Calculated properties

compound  symmetry  functional  result
ZrNiZn$_{2}$  #216  r2SCAN  phonon-limited resistivity at 300 K along the best direction in r2SCAN 52.40 μΩ cm; ratio of the highest to the lowest resistivity by direction in r2SCAN 1; phonon-limited resistivity at 77 K by Ziman's formula in r2SCAN 10.19 μΩ cm; rise of the phonon-limited resistivity with temperature at 300 K in r2SCAN 0.35 % per K; Drude lifetime of the electrons at 300 K 10.5 fs; plasma energy in r2SCAN 2.98 eV
BaAu$_{2}$H  #187  r2SCAN  phonon-limited resistivity at 300 K along the best direction in r2SCAN 14.72 μΩ cm; ratio of the highest to the lowest resistivity by direction in r2SCAN 7.94; phonon-limited resistivity at 77 K by Ziman's formula in r2SCAN 4.60 μΩ cm; rise of the phonon-limited resistivity with temperature at 300 K in r2SCAN 0.36 % per K; Drude lifetime of the electrons at 300 K in r2SCAN 20.2 fs; plasma energy in r2SCAN 3.42 eV
RbCo$_{2}$P$_{2}$  #139  r2SCAN  phonon-limited resistivity at 300 K along the best direction in r2SCAN 12.51 μΩ cm; ratio of the highest to the lowest resistivity by direction in r2SCAN 19.80; phonon-limited resistivity at 77 K by Ziman's formula in r2SCAN 1.88 μΩ cm; rise of the phonon-limited resistivity with temperature at 300 K in r2SCAN 0.40 % per K; Drude lifetime of the electrons at 300 K in r2SCAN 25.4 fs; plasma energy in r2SCAN 3.25 eV
YPt$_{3}$H  #194  r2SCAN  phonon-limited resistivity at 300 K along the best direction in r2SCAN 9.49 μΩ cm; ratio of the highest to the lowest resistivity by direction in r2SCAN 8.32; phonon-limited resistivity at 77 K by Ziman's formula in r2SCAN 4.23 μΩ cm; rise of the phonon-limited resistivity with temperature at 300 K in r2SCAN 0.365 % per K; Drude lifetime of the electrons at 300 K in r2SCAN 25.1 fs; plasma energy in r2SCAN 2.92 eV
Sr$_{2}$Pd$_{2}$Cd  #71  r2SCAN  phonon-limited resistivity at 300 K along the best direction in r2SCAN 8.72 μΩ cm; ratio of the highest to the lowest resistivity by direction in r2SCAN 1.85; phonon-limited resistivity at 77 K by Ziman's formula 2.43 μΩ cm; rise of the phonon-limited resistivity with temperature at 300 K in r2SCAN 0.344 % per K; Drude lifetime of the electrons at 300 K in r2SCAN 19.2 fs; plasma energy in r2SCAN 4.69 eV
Pt$_{2}$Be$_{2}$Si  #156  r2SCAN  phonon-limited resistivity at 300 K along the best direction in r2SCAN 14.09 μΩ cm; ratio of the highest to the lowest resistivity by direction in r2SCAN 1.41; phonon-limited resistivity at 77 K by Ziman's formula in r2SCAN 2.67 μΩ cm; rise of the phonon-limited resistivity with temperature at 300 K 0.38 % per K; Drude lifetime of the electrons at 300 K in r2SCAN 6.9 fs; plasma energy in r2SCAN 6.73 eV
BaPd$_{2}$P$_{2}$  #123  r2SCAN  phonon-limited resistivity at 300 K along the best direction in r2SCAN 13.90 μΩ cm
Li$_{2}$PtH$_{2}$  #71  r2SCAN  phonon-limited resistivity at 300 K along the best direction in r2SCAN 2.67 μΩ cm; ratio of the highest to the lowest resistivity by direction in r2SCAN 42.37; phonon-limited resistivity at 77 K by Ziman's formula in r2SCAN 0.71 μΩ cm; rise of the phonon-limited resistivity with temperature at 300 K in r2SCAN 0.45 % per K; Drude lifetime of the electrons at 300 K 49.5 fs; plasma energy in r2SCAN 4.42 eV
half-Heusler MgPtSb  F-43m  r2SCAN  phonon-limited resistivity at 300 K along the best direction in r2SCAN 11.71 μΩ cm; ratio of the highest to the lowest resistivity by direction in r2SCAN 1; phonon-limited resistivity at 77 K by Ziman's formula in r2SCAN 2.15 μΩ cm; rise of the phonon-limited resistivity with temperature at 300 K in r2SCAN 0.353 % per K; Drude lifetime of the electrons at 300 K in r2SCAN 10.6 fs; plasma energy in r2SCAN 6.28 eV
RbCu$_{4}$Se$_{3}$  #123  r2SCAN  phonon-limited resistivity at 300 K along the best direction in r2SCAN 69.45 μΩ cm
CoNiBe$_{2}$  #225  r2SCAN  phonon-limited resistivity at 300 K along the best direction in r2SCAN 3.40 μΩ cm; ratio of the highest to the lowest resistivity by direction in r2SCAN 1; phonon-limited resistivity at 77 K by Ziman's formula in r2SCAN 0.25 μΩ cm; rise of the phonon-limited resistivity with temperature at 300 K 0.45 % per K; Drude lifetime of the electrons at 300 K in r2SCAN 39.2 fs; plasma energy in r2SCAN 6.06 eV
NaCa$_{3}$N  #194  r2SCAN  phonon-limited resistivity at 300 K along the best direction in r2SCAN 6.86 μΩ cm; ratio of the highest to the lowest resistivity by direction in r2SCAN 3.5; phonon-limited resistivity at 77 K by Ziman's formula in r2SCAN 2.15 μΩ cm; rise of the phonon-limited resistivity with temperature at 300 K in r2SCAN 0.37 % per K; Drude lifetime of the electrons at 300 K 32.6 fs; plasma energy in r2SCAN 3.38 eV
Sc$_{2}$Rh$_{3}$Zn  #164  r2SCAN  phonon-limited resistivity at 300 K along the best direction in r2SCAN 6.13 μΩ cm; ratio of the highest to the lowest resistivity by direction in r2SCAN 1.03; phonon-limited resistivity at 77 K by Ziman's formula in r2SCAN 0.90 μΩ cm; rise of the phonon-limited resistivity with temperature at 300 K in r2SCAN 0.37 % per K; Drude lifetime of the electrons at 300 K 38.4 fs; plasma energy in r2SCAN 4.54 eV
Li$_{2}$PdSb  #216  r2SCAN  phonon-limited resistivity at 300 K along the best direction in r2SCAN 14.23 μΩ cm
rhodium ditelluride  #62  r2SCAN  phonon-limited resistivity at 300 K along the best direction in r2SCAN 33.77 μΩ cm; ratio of the highest to the lowest resistivity by direction in r2SCAN 5.64; phonon-limited resistivity at 77 K by Ziman's formula in r2SCAN 10.82 μΩ cm; rise of the phonon-limited resistivity with temperature at 300 K in r2SCAN 0.354 % per K; Drude lifetime of the electrons at 300 K in r2SCAN 18.3 fs; plasma energy in r2SCAN 2.11 eV
ZrTa$_{2}$Tc$_{2}$Os  #51  r2SCAN  phonon-limited resistivity at 300 K along the best direction in r2SCAN 4.25 μΩ cm
Ca$_{2}$MgPd$_{2}$  #71  r2SCAN  phonon-limited resistivity at 300 K along the best direction in r2SCAN 6.14 μΩ cm; ratio of the highest to the lowest resistivity by direction in r2SCAN 1.46; phonon-limited resistivity at 77 K by Ziman's formula in r2SCAN 1.27 μΩ cm; rise of the phonon-limited resistivity with temperature at 300 K in r2SCAN 0.356 % per K; Drude lifetime of the electrons at 300 K in r2SCAN 25.6 fs; plasma energy in r2SCAN 5.13 eV
Ti$_{3}$Ir$_{2}$PdGa$_{3}$  #189  r2SCAN  phonon-limited resistivity at 300 K along the best direction in r2SCAN 117.13 μΩ cm; ratio of the highest to the lowest resistivity by direction in r2SCAN 1.74; phonon-limited resistivity at 77 K by Ziman's formula in r2SCAN 25.07 μΩ cm; rise of the phonon-limited resistivity with temperature at 300 K in r2SCAN 0.36 % per K; Drude lifetime of the electrons at 300 K 12.4 fs; plasma energy in r2SCAN 1.55 eV
MgRh$_{2}$Ga  #225  r2SCAN  phonon-limited resistivity at 300 K along the best direction in r2SCAN 3.50 μΩ cm; ratio of the highest to the lowest resistivity by direction in r2SCAN 1; phonon-limited resistivity at 77 K by Ziman's formula in r2SCAN 0.52 μΩ cm; rise of the phonon-limited resistivity with temperature at 300 K in r2SCAN 0.366 % per K; Drude lifetime of the electrons at 300 K in r2SCAN 38.3 fs; plasma energy in r2SCAN 6.04 eV
KBaIr4Sb4  Cmmm  r2SCAN  phonon-limited resistivity at 300 K along the best direction in r2SCAN 57.39 μΩ cm
LuCuAl  #189  r2SCAN  phonon-limited resistivity at 300 K along the best direction in r2SCAN 18.51 μΩ cm
ScMgIr$_{2}$  #225  r2SCAN  phonon-limited resistivity at 300 K along the best direction in r2SCAN 3.55 μΩ cm; ratio of the highest to the lowest resistivity by direction in r2SCAN 1; phonon-limited resistivity at 77 K by Ziman's formula in r2SCAN 0.61 μΩ cm; rise of the phonon-limited resistivity with temperature at 300 K in r2SCAN 0.361 % per K; Drude lifetime of the electrons at 300 K in r2SCAN 26.6 fs; plasma energy in r2SCAN 7.19 eV
ThOs$_{2}$Si$_{2}$  #139  r2SCAN  phonon-limited resistivity at 300 K along the best direction in r2SCAN 13.73 μΩ cm; ratio of the highest to the lowest resistivity by direction in r2SCAN 2.41; phonon-limited resistivity at 77 K by Ziman's formula in r2SCAN 3.84 μΩ cm; rise of the phonon-limited resistivity with temperature at 300 K in r2SCAN 0.368 % per K; Drude lifetime of the electrons at 300 K in r2SCAN 11.7 fs; plasma energy in r2SCAN 4.30 eV
La$_{3}$Ni$_{4}$Ga$_{2}$  #12  r2SCAN  phonon-limited resistivity at 300 K along the best direction in r2SCAN 68.16 μΩ cm